## Ca$_5$Sm$_2$Rh (No. 11), (102) face
DFT (PBEsol) results
surface energy σ: 0.5 J m-2

## langbeinite-type Tl$_2$Mg$_2$(SO$_4$)$_3$, (110) face
r2SCAN meta-GGA results
remark: may be polar
surface energy σ: 0.7 J m-2

## Co$_4$Sn$_6$Te$_3$S$_3$ (No. 146)
r2SCAN meta-GGA results
net magnetization: 0.0 μB per atom

## Mg2TiS4 (Cmmm)
rev-vdW-DF2 results
net magnetization: 0.0 μB per atom

## BaZnSi (P4/nmm)
rev-vdW-DF2 results
calculated band-gap energy: 0.0 eV

## Mn$_6$Sb$_2$S$_9$ (No. 162)
HSE06 hybrid DFT results
calculated band-gap energy: 1.9 eV

## Sc$_3$VO (No. 123)
r2SCAN meta-GGA results
ρ$_{calc}$: 3.81 g/cm^3
decomposition energy ΔE$_d$ (compound minus competing phases): 66 meV atom⁻¹
cohesive energy of the solid: 5.14 eV per atom
DOS(E$_F$): 0.50 per eV per atom

## Li$_2$ScMgSnSb (No. 160), temperature: 300, grain: 50
Boltzmann equation in PET-MAD, on a structure that the potential relaxed and DFT didn't results
MLIP-BTE ⟨κ$_{lat}$⟩ at 300 K: 11.16 W/(m K)
κ$_L$ along the highest-κ$_L$ direction (BTE, MLIP, 300 K): 11.48 W/(m K)
lattice contribution to the thermal conductivity at 300 K, minimized over direction (Boltzmann equation, ML interatomic potential): 10.50 W/(m K)
ratio of κ$_L$ along the most conductive direction to that along the least conductive at 300 K (Boltzmann transport, ML interatomic potential): 1.09
isotopically pure mean κ$_L$ at 300 K (MLIP, BTE): 11.52 W/(m K)
avg. phonon linewidth/frequency (300 K, BTE, ML potential): 1.44 %

## IrAl4 (C2/m)
r2SCAN meta-GGA results
mean atomic volume: 17 Å3/atom

## GaTaO4 (Pnc2)
r2SCAN meta-GGA results
bulk modulus B$_0$: 215 GPa

## Bi2Ti4O11 (C2/c)
HSE06 hybrid DFT results
calculated E$_g$ (direct): 3.95 eV

## Ti6Ni16Ge7 (Fm-3m)
r2SCAN meta-GGA results
net magnetization: 0.0 μB per atom